Computed values

Task: estimate the HSE06 result for LiAlSi₂N₄ [No. 61].
Answer: calculated band-gap energy 4.98 eV